DFT results

crystal & symmetry & method & result \\
\hline
HfNa2Se6U2 & No. 12 & r2SCAN+rVV10 & formation energy per atom -1.53 eV/atom \\
AuCeKS3 & No. 63 & r2SCAN+rVV10 & calculated band gap 0.97 eV \\
O6SbSn2 & No. 136 & DFT-r2SCAN & formation energy per atom -1.64 eV/atom \\
C15H14BrMnN2O3S & No. 2 & r2SCAN+rVV10 & V/N 10.6 Å3/atom \\
NaCu2ZrCl8 & P-1 & r2SCAN+U+rVV10 & mean Bader basin volume V_Bader of Na 9.3 Å^3; mean Bader basin volume V_Bader of Cu 13.7 Å^3; mean Bader basin volume V_Bader of Zr 11.7 Å^3; mean Bader basin volume V_Bader of Cl 29.7 Å^3 \\
Ag2Mg3Zn & No. 65 & DFT-r2SCAN & unscreened plasma energy of the conduction electrons 7.86 eV; smallest principal Drude plasma energy ħω_p 7.67 eV; lowest-energy plasmon 9.27 eV; −Re(ε)/Im(ε) at a wavelength of 633 nm 1.4; solar absorptivity of the opaque material 17 %; visible transmittance T_vis at a film thickness of 10 nm 20 % \\
CuNbNiRu & No. 47 & DFT-r2SCAN & Nb–Ru nearest-neighbor distance 2.58 Å; Ni–Cu nearest-neighbor distance 2.58 Å \\
Ga2In2IrSr & No. 51 & DFT-r2SCAN & reflectance at a wavelength of 450 nm 59 %; reflectance at a wavelength of 550 nm 60 %; reflectance at a wavelength of 633 nm 56 %; reflectance at a wavelength of 650 nm 56 % \\
CuNb13O33 & No. 12 & r2SCAN shifted to the HSE06 gap & long-wavelength refractive index 2.18; high-frequency relative permittivity 4.76; refractive index n (λ = 589 nm) 2.30; optical anisotropy Δn in the long-wavelength limit 0.080; birefringence (λ = 589 nm) 0.148; E_onset (direct absorption, α = 1/μm) 2.38 eV \\
AlMg2Ni3 & No. 194 & DFT-r2SCAN & average QTAIM charge of Mg 1.57 e; average QTAIM charge of Ni -1.52 e; average QTAIM charge of Al 1.40 e \\
GeMn3Ni12 & No. 123 & DFT-r2SCAN & electron occupation of the 3d subshell per manganese atom 5.7; occupied Mn 3d band centre relative to EF -2.59 eV; electron occupation of the 3d subshell per nickel atom 8.8; occupied Ni 3d band centre relative to EF -2.16 eV; electron occupation of the 4s subshell per germanium atom 1.5; occupied Ge 4s band centre relative to EF -9.90 eV \\
CuNdS2 & No. 14 & DFT-r2SCAN & elastic stiffness constant C46 -5.0 GPa \\
Au5Si3Sr2 & No. 72 & DFT-r2SCAN & CIELAB lightness L* 82; a* value -1; yellowness (b*) 4; chroma in the CIE L*a*b* colour space 5 \\
YZnInS3 & Cmcm & DFT-r2SCAN & n-type DOS effective mass 2.3 m_0; effective density of states in the conduction band at 300 K 8.6e+19 per cm³; energy separation to the next conduction band 0.00 eV; effective mass of holes 0.71 m_0; density-of-states mass md* for holes 0.72 m_0; 300 K effective density of valence-band states NV 1.5e+19 per cm³ \\
BCsFeO11P3 & No. 62 & r2SCAN+U shifted to the HSE06 gap & refractive index n along [100] at λ = 589 nm 1.64; refractive index n along [010] at λ = 589 nm 1.65; real part of the refractive index for E ∥ c at 589 nm 1.66 \\
Ba3MoO6 & No. 148 & DFT-r2SCAN & average QTAIM charge of Ba 1.58 e; average QTAIM charge of Mo 2.86 e; average QTAIM charge of O -1.26 e \\
K3Ce2AcS6 & C2/m & r2SCAN+rVV10 & formation energy per atom -2.16 eV/atom \\
NiSb5Ti10 & No. 97 & DFT-r2SCAN & ε2 at 3 eV excluding the intraband (Drude) term 13; ε2 at 5 eV excluding the intraband (Drude) term 9.4 \\
InP2Sc6Se3 & No. 12 & DFT-r2SCAN & V/N 20.7 Å3/atom \\
Al7Ta6 & No. 166 & DFT-r2SCAN & V/N 16.1 Å3/atom \\
GeSnZr & No. 63 & DFT-r2SCAN & reflectance at a wavelength of 450 nm 55 %; reflectance at a wavelength of 550 nm 58 %; reflectance at a wavelength of 633 nm 56 %; reflectance at a wavelength of 650 nm 55 % \\
AsGaLa2 & No. 63 & r2SCAN+rVV10 & bulk modulus K 61 GPa \\
Rh6PtCu & C2/m & DFT-r2SCAN & real part of the dielectric function at 633 nm -34; dielectric loss factor ε″ at 633 nm wavelength 31 \\
In12Mn & No. 204 & DFT-r2SCAN & N(EF) 0.39 per eV per atom \\